First-principles data

## TiReS2Se2, sheet
PET-OMat-S (machine-learned potential) results
formation energy per atom: -0.79 eV/atom

## Li2CdPb (space group Fm-3m)
PET-OMat-S (machine-learned potential) results
formation energy per atom: -0.27 eV/atom

## AsCu3 (space group Pm-3m)
r2SCAN+SOC results
formation energy per atom: 0.04 eV/atom
measured: AsCu3 (phase not stated): formation enthalpy -2.8 kcal/mol (298 K)

## PbSc2B2Se7 (space group R32)
MACE-MPA-0 (machine-learned potential) results
formation energy per atom: -0.63 eV/atom

## HfNbSn2O8 (space group P-4m2)
MACE-MPA-0 (machine-learned potential) results
formation energy per atom: -2.39 eV/atom

## tetragonal PbTiO3 (space group P4mm)
DFT-PBE results
remark: doubtful: it includes the strain energy of another functional's geometry
formation energy per atom: -2.27 eV/atom
measured: formation enthalpy -1198.7 kJ/mol (macedonite, 298.15 K)

## TaVGe2Si2 (space group Cm)
DFT-PBEsol results
formation energy per atom: -0.35 eV/atom

## CoHfO3 (space group R-3)
DFT-PBE results
formation energy per atom: -2.20 eV/atom

## ZrSi6C7 (space group R3m)
MACE-MPA-0 (machine-learned potential) results
formation energy per atom: -0.14 eV/atom

## hexagonal ZnTe (space group P6_3mc), starting from the wurtzite structure
DFT-PBEsol results
formation energy per atom: -0.39 eV/atom
measured: ZnTe (zincblende (B3), F-43m): formation enthalpy -120 kJ/mol, or -0.624 eV/atom (298 K)

## K2PdF4 (space group I4/mmm)
DFT-PBE results
formation energy per atom: -2.08 eV/atom

## ordered Al0.5In0.5 (space group Pm-3m)
DFT (r2SCAN) results
formation energy per atom: 0.26 eV/atom

## GaBAs2 (space group R3m)
DFT-PBEsol results
remark: doubtful: it includes the strain energy of another functional's geometry
formation energy per atom: 0.06 eV/atom

## AuCrS2 (space group R-3m)
DFT-PBEsol results
formation energy per atom: -0.50 eV/atom

## AlB3N4 (space group Imm2)
PET-OMAD-S (machine-learned potential) results
remark: doubtful: it includes the strain energy of another functional's geometry
formation energy per atom: -0.94 eV/atom

## C1b MnPtSb
DFT-PBEsol results
formation energy per atom: -0.26 eV/atom

## CuMg4As3 (space group P-6m2)
DFT-PBEsol results
formation energy per atom: -0.22 eV/atom

## Hg3SSe2 (space group P-3m1)
DFT (LDA) results
formation energy per atom: -0.15 eV/atom

## Al8P7As (space group R3m)
DFT-PBE results
formation energy per atom: -0.61 eV/atom

## LiSr3TaO6 (space group R-3c)
SevenNet-l3i5 (machine-learned potential) results
formation energy per atom: -2.83 eV/atom

## zincblende Si0.5Sn0.5
TPSS results
remark: doubtful: it includes the strain energy of another functional's geometry
formation energy per atom: 0.17 eV/atom

## Ge5C3 (space group P-43m)
DFT (r2SCAN) results
formation energy per atom: 0.57 eV/atom

## GeSi2O6 (space group C222)
DFT-PBEsol results
formation energy per atom: -2.35 eV/atom

## Ge2N2O (space group Imm2)
DFT-PBEsol results
remark: doubtful
formation energy per atom: -0.65 eV/atom